formula, space group, system, functional, remark, result
dissociative electron capture by gaseous RuF4 to give RuF3⁻ and atomic fluorine, -, -, B2GP-PLYP-D3(BJ)//ωB97X-D3(BJ), not checked against measurements, "E_th (thermochemical, 0 K) 0.43 eV"
Σ13 (431)[-111] symmetric tilt grain boundary in CsCl-type RhAl, -, -, r2SCAN, not checked against measurements, GBE 1.542 J/m2; area-normalised excess volume 0.35 Å
OsHfP, "P-62m, No. 189", DFT-r2SCAN optimised crystal structure, r²SCAN + Boltzmann transport with a constant mean free path, this method missed its lab check; so anisotropic that a polycrystal's value can lie far from the mean, apparent charge-carrier density from the modulus of the mean Hall constant at 295 K 1.04 ×10²² cm⁻³; ratio of Hall mobility to mean free path (in nm) at 295 K 3.77 cm² V⁻¹ s⁻¹
clean Pt(111) surface, -, "reaction HfCpCl3 → Hf(C5H5)Cl2* + Cl* (HfCpCl3 = trichloro(cyclopentadienyl)hafnium), 1.07 nm² supercell", r²SCAN+rVV10, this method missed its lab check on barriers; its electronic state is in doubt, activation barrier from the adsorbed state 0.22 eV; apparent activation energy relative to the separated reactants -1.78 eV
gaseous SiMe2(nBu), -, name: butyldimethylsilicon, ωB97X-D3(BJ), -, Hirshfeld partial charge on silicon 0.26 e; Hirshfeld charge on each CH3 ligand -0.09 e; Hirshfeld charge on the butyl ligand -0.08 e; spin population (Hirshfeld) of the silicon atom 0.73; spin population (Hirshfeld) of each Me ligand 0.08; Hirshfeld spin population on the butyl ligand 0.10
reaction Hf(N(CH3)2)2(NH2)* → Hf(N(CH3)2)2(NH)* + H* on Hf/N-terminated HfN(100), -, -, harmonic transition-state theory on r²SCAN+rVV10//rev-vdW-DF2, "the same calculation in rev-vdW-DF2 missed its lab check on barriers; the program warned about an electronic state; the barrier may be too low, as DFT didn't follow the whole path", "200 °C forward rate constant, log10(k/s⁻¹) 5.4; 300 °C forward rate constant, log10(k/s⁻¹) 6.7; 400 °C forward rate constant, log10(k/s⁻¹) 7.6; log10 of the reverse rate constant in s⁻¹ at 300 °C, per site at unit coverages -2.1"
a-Si3N4 slab terminated by NH2 (4.3 nm⁻²) and NH (4.3 nm⁻²), -, "aniline adsorbed, 10 Pa gas pressure, 1.16 nm² cell", transition-state theory on optB88-vdW//r²SCAN+rVV10, not checked against measurements; one patch of a glass that a learned potential made; the reference surface relaxed to a lower form; the slab has a lower form, "log10 of the equilibrium fractional coverage of the molecular (non-dissociated) precursor state at 250 °C, ignoring its reactions -4.4"
the reaction TaNF3* + H* → TaNF2* + HF* on N-terminated ε-TaN(10-11), -, -, harmonic transition-state theory on rev-vdW-DF2, "this method missed its lab check on barriers; freeing the products takes more than this barrier; probably too high; only an estimate, as no saddle converged; a reactant or product has no intact minimum", "log10(k_f/s⁻¹) at 200 °C, per site at unit coverages -11.6; log10(k_f/s⁻¹) at 300 °C, per site at unit coverages -7.1; log10(k_f/s⁻¹) at 400 °C, per site at unit coverages -3.9"